DFT results

We ran RPBE//rev-vdW-DF2 on AlH3(N(CH3)3) adsorbed on Mo(110) precovered with 2.9 (CH3)3CN per nm² (1.75 nm² cell) (remark: the same calculation in rev-vdW-DF2 missed its lab check on clean surfaces; it may split as it lands; an adsorbed state may be short-lived; the clean surface's cell may differ in width) and found that its change in adsorption energy from the clean surface (positive if weaker) is 1.92 eV. When (CH3)3CNH2 adsorbed on Rh(111) precovered with 1.9 acac per nm² (1.57 nm² cell, acac: acetylacetonate) is calculated with optB88-vdW//rev-vdW-DF2 (remark: the same calculation in rev-vdW-DF2 missed its lab check on clean surfaces; the clean surface's cell may differ in width), the change in adsorption energy from the clean surface (positive if weaker) is 0.03 eV. When CH3CH2OH on Ru(0001) with 1.3 hfac nm⁻² preadsorbed (1.59 nm² cell, hfac: hexafluoroacetylacetonate) is calculated with optB88-vdW//rev-vdW-DF2 (remark: the same calculation in rev-vdW-DF2 missed its lab check on clean surfaces; the clean surface's cell may differ in width), the change in adsorption energy from the clean surface (positive if weaker) is -0.58 eV. We ran optB88-vdW//rev-vdW-DF2 on O-precovered Ir(211) (9.1 O per nm²) with adsorbed O3 (1.09 nm² cell) (remark: the same calculation in rev-vdW-DF2 missed its lab check on clean surfaces; the layer rearranges into a higher form than its reference, and a lower one may exist; an adsorbed state may be short-lived; it may split as it lands; a stray imaginary mode, so a lower structure may lie near; the layer has a lower arrangement that the search missed; the search may have missed a lower arrangement of the layer) and found that its change in adsorption energy from the clean surface (positive if weaker) is 2.43 eV.